First-principles data

According to DFT-HSE06, a Nb atom occupying an In lattice site in cubic Pd$_{3}$In in Pm$\bar{3}$m (1 out of 8) has a density of states within about 0.4 eV of the Fermi energy of 0.411 states/eV per atom.
According to optB86b-vdW, MgSc2In in Fm-3m has a density of states within about 0.4 eV of the Fermi energy of 0.808 states/eV per atom.
According to DFT-r2SCAN, the neutral Nb self-interstitial in trigonal TaNbN in P$\bar{3}$m1 (24-atom host supercell) has a density of states within about 0.4 eV of the Fermi energy of 0.478 states/eV per atom.
According to SCAN, Nb substituting for Al (site 3 of 5) in TiAl3 in I4/mmm (4.17% Nb) has a density of states within about 0.4 eV of the Fermi energy of 0.403 states/eV per atom.
At the DFT-HSE06 level, a neutral missing Zr atom (next to 3 C and 3 N) in rhombohedral Zr$_{3}$CN in R3m (35-atom host supercell) (remark: doubtful: the average over energy may be far from the value at the Fermi level itself, and can even change the other way) shows a density of states within about 0.4 eV of the Fermi energy of 0.443 states/eV per atom.
According to r²SCAN+SOC, a Ni atom occupying a Pt lattice site in cubic IrPtGe in F$\bar{4}$3m (1 out of 8) has a density of states within about 0.4 eV of the Fermi energy of 0.362 states/eV per atom.
According to v2-sregTM, tetragonal MgPd$_{2}$Zn in I4/mmm has a density of states within about 0.4 eV of the Fermi energy of 0.264 states/eV per atom.
According to DFT-PBEsol, Ca3Ti5SbO12 in Cm (close pair) has a density of states within about 0.4 eV of the Fermi energy of 0.346 states/eV per atom and a pair binding energy (negative = bound) of -1.149 eV.
According to HISS, a vanadium atom occupying a W lattice site in tetragonal TaW$_{2}$ in I4/mmm (1 out of 18) has a density of states within about 0.4 eV of the Fermi energy of 0.459 states/eV per atom.
According to DFT-HSE06, a Ge atom occupying a Ga lattice site (12-fold site) in hexagonal YCu$_{4}$Ga$_{6}$ in P$\bar{6}$m2 (1 out of 18) has a density of states within about 0.4 eV of the Fermi energy of 0.278 states/eV per atom.
According to DFT-r2SCAN, a Pd atom occupying a Rh lattice site (next to 2 Al and 10 Rh) in cubic Rh$_{7}$Al in Fm$\bar{3}$m (1 out of 28) has a density of states within about 0.4 eV of the Fermi energy of 0.941 states/eV per atom.
According to MS1, an Ir atom occupying a Ti lattice site in AlB2-type TiB$_{2}$ (1 out of 8) has a density of states within about 0.4 eV of the Fermi energy of 0.227 states/eV per atom.
At the DFT-PBEsol level, a vanadium atom occupying an Al lattice site (site 1 of 3) in h-TiAl$_{2}$ (1 out of 24) shows a density of states within about 0.4 eV of the Fermi energy of 0.569 states/eV per atom, an electron spin polarization in an energy window around E$_{F}$ of -0.63 % and a largest atomic spin magnetic moment of 0.140 μ_B.
At the DFT-HSE06 level, monoclinic TaRu$_{3}$ in C2/m shows a density of states within about 0.4 eV of the Fermi energy of 0.783 states/eV per atom.
According to optB86b-vdW, an In atom occupying an Al lattice site in cubic V$_{6}$AlSn in Pm$\bar{3}$ (1 out of 4) has a density of states within about 0.4 eV of the Fermi energy of 1.391 states/eV per atom.
At the optB88-vdW level, monoclinic Sn$_{5}$Ge$_{5}$Si$_{2}$ in Cm shows a density of states within about 0.4 eV of the Fermi energy of 0.083 states/eV per atom.
At the HSE03 level, a neutral Ni vacancy (site 3 of 4) in Mn2PtNi9 in Cmmm (24-atom cell) shows a density of states within about 0.4 eV of the Fermi energy of 0.303 states/eV per atom, an electron spin polarization in an energy window around E$_{F}$ of -33.75 %, a total spin moment m$_{s}$ of the cell of 32.44 μ_B and a largest atomic spin magnetic moment of 4.035 μ_B.
According to r²SCAN-L, IrRhGe4 in I41/amd has a density of states within about 0.4 eV of the Fermi energy of 0.415 states/eV per atom.
According to DFT-HSE06, an In atom occupying a Ge lattice site (9-fold site) in hexagonal LaNi$_{6}$Ge$_{4}$ in P$\bar{6}$m2 (1 out of 12) has a density of states within about 0.4 eV of the Fermi energy of 0.428 states/eV per atom.
At the DFT-r2SCAN level, a neutral missing Ta atom (next to 1 Al and 13 Ta) in tetragonal Ta$_{8}$Al in I4/mmm (27-atom host supercell) shows a density of states within about 0.4 eV of the Fermi energy of 0.906 states/eV per atom.
At the DFT-r2SCAN level, orthorhombic Fe$_{5}$CoPd$_{2}$Pt$_{2}$ in Pmm2 shows a density of states within about 0.4 eV of the Fermi energy of 0.697 states/eV per atom, an electron spin polarization in an energy window around E$_{F}$ of -65.41 %, a largest atomic spin magnetic moment of 3.321 μ_B and a ΔE$_{mix}$ vs. Pmmm Fe$_{5}$CoPt$_{4}$ and Pmmm Fe$_{5}$CoPd$_{4}$ of -4.207 meV atom⁻¹.
At the DFT-r2SCAN level, tetragonal ZrTiPd$_{2}$ in P4/mmm shows a density of states within about 0.4 eV of the Fermi energy of 0.955 states/eV per atom.
At the DFT-r2SCAN level, a Zn atom occupying a Co lattice site (site 2 of 3) in orthorhombic La$_{2}$Co$_{5}$B$_{4}$ in Fmmm (1 out of 15) shows a density of states within about 0.4 eV of the Fermi energy of 0.456 states/eV per atom.
At the optB88-vdW level, 1T-phase WSe$_{2}$ shows a density of states within about 0.4 eV of the Fermi energy of 0.481 states/eV per atom.
According to DFT-PBEsol, a Ru atom occupying a Rh lattice site in monoclinic Sr$_{2}$Rh$_{2}$Ga$_{3}$ in C2/m (1 out of 8) (remark: doubtful: the cells may differ in a second way, such as a distortion that only some of them made, so their differences needn't come from the stated change) has a density of states within about 0.4 eV of the Fermi energy of 0.453 states/eV per atom.
According to AM05, a Fe atom occupying a Ru lattice site in B2 TiRu (1 out of 16) has a density of states within about 0.4 eV of the Fermi energy of 0.304 states/eV per atom.
According to DFT-HSE06, a Zr atom occupying a Ca lattice site in tetragonal SrCaSi$_{4}$ in I$\bar{4}$m2 (1 out of 5) has a density of states within about 0.4 eV of the Fermi energy of 0.243 states/eV per atom.
At the r²SCAN+rVV10 level, a Ni atom occupying a Mn lattice site in tetragonal BaSrMn$_{2}$O$_{5}$ in P4/mmm (1 out of 8) (remark: not the ground state) shows a density of states within about 0.4 eV of the Fermi energy of 0.161 states/eV per atom, an electron spin polarization in an energy window around E$_{F}$ of 86.30 %, a total spin moment m$_{s}$ of the cell of 29 μ_B and a largest atomic spin magnetic moment of 3.438 μ_B.
According to HSEsol, an Y atom occupying a Nb lattice site in A15 Nb$_{3}$Te (1 out of 24) has a density of states within about 0.4 eV of the Fermi energy of 0.379 states/eV per atom.
According to DFT-r2SCAN, a Mn atom occupying a Ni lattice site (next to 9 Ni and 3 Si) in hexagonal Ni$_{5}$Si in P$\bar{6}$2m (1 out of 30) has a density of states within about 0.4 eV of the Fermi energy of 0.981 states/eV per atom, an electron spin polarization in an energy window around E$_{F}$ of -43.18 % and a largest atomic spin magnetic moment of 3.459 μ_B.
According to HSE12, In substituting for Al in Ti2MoAlC2 in P63mc (1 in 8) has a density of states within about 0.4 eV of the Fermi energy of 0.233 states/eV per atom.
According to DFT-r2SCAN, a La atom occupying a Sm lattice site in rhombohedral SmTlS$_{2}$ in R$\bar{3}$m (1 out of 7) (remark: doubtful: the cells may be in different spin or electronic states, so their differences needn't come from the stated change) has a density of states within about 0.4 eV of the Fermi energy of 0.429 states/eV per atom, an electron spin polarization in an energy window around E$_{F}$ of 88.71 %, a total spin moment m$_{s}$ of the cell of 30.12 μ_B and a largest atomic spin magnetic moment of 4.997 μ_B.